Q: What does PBEsol give for Mg$_\text{Si}$ (site 7 of 8) in CGeSi$_{4}$ (space group Pm, #6) (1 of 24 replaced)?
A: The lattice constant a is 7.500 Å, the lattice constant b is 3.214 Å, the lattice constant c is 8.467 Å, the mean distance from the doped site to its nearest neighbour is 2.202 Å and the change in volume per atom is 1.643 %.

Task: estimate the PBEsol result for a (0001)-oriented ordered W$_{0.25}$Mo$_{0.75}$ surface (space group R$\bar{3}$m, #166) (3.7 Å thick film).
Answer: work function 4.18 eV

Task: estimate the HSEsol result for Br$_\text{S}$ in MoSTe (space group P$\bar{3}$m1, #164) (1 of 8 replaced).
Answer: net spin moment of the cell 1 μB and largest spin moment on one atom 0.281 μB

Task: estimate the MACE-MPA-0 (machine-learned potential) result for Pt$_{3}$Si$_{2}$ (space group Cmcm, #63).
Answer: shear modulus (Hill average) 63.10 GPa, Young's modulus (Hill average) 171.9 GPa, highest zone-centre vibration of the computed cell 358.9 cm⁻¹, Poisson's ratio (Hill average) 0.362, longitudinal speed of sound in a polycrystal 4.575 km/s and transverse speed of sound in a polycrystal 2.126 km/s

Task: estimate the r2SCAN result for a (001)-oriented B1 InN surface (9.3 Å thick film).
Answer: surface energy 0.99 J/m²

Task: estimate the PET-OMat-S (machine-learned potential) result for the (110) surface of OsRuB4 (space group Pmm2) (12.2 Å film).
Answer: surface energy 1.76 J/m²

Task: estimate the PBEsol result for Mo$_\text{Ta}$ in orthorhombic LaO$_{4}$Ta (1 of 4 replaced).
Answer: lattice constant a 3.943 Å, lattice constant b 14.65 Å, lattice constant c 5.567 Å, mean distance from the doped site to its 6 nearest neighbours 1.958 Å and change in volume per atom -0.824 %

Task: estimate the r2SCAN result for a (10$\bar{1}$0)-oriented CInZr$_{2}$ MAX phase surface (5.8 Å thick film).
Answer: work function 4.17 eV

Q: What does PET-OMAD-S (machine-learned potential) give for InGaAl3As5 (space group Imm2) (remark: without LO-TO splitting)?
A: The highest zone-center phonon frequency is 374 cm⁻¹.

Task: estimate the PW91 result for fcc Ti.
Answer: density of states within about 0.2 eV of the Fermi level 1.661 states/eV per atom and mean Fermi velocity 3.544 10⁵ m/s

Q: What does PBEsol+D3 give for AlGaNP (space group P3m1, #156) (remark: doubtful: it includes the strain energy of another functional's geometry)?
A: The formation energy is -0.42 eV per atom.

Task: estimate the r2SCAN result for a vanadium-on-molybdenum substitution (site 3 of 4) in MoSSe (space group P3m1, #156) (dopant: V, 25%).
Answer: net spin moment of the cell 0.953 μB and largest spin moment on one atom 0.958 μB